With r2SCAN, we obtain for TaMnNiPt (#47) a density of states at the Fermi level with spin-orbit coupling of 0.30 per eV per atom and an atomisation energy per atom including spin-orbit effects of 5.55 eV atom⁻¹. With r2SCAN+U, we obtain for EuPuF6 (#166) an average Bader volume per Eu atom of 17.2 Å3, an average Bader volume per Pu atom of 18.2 Å3 and an average Bader volume per F atom of 18.5 Å3.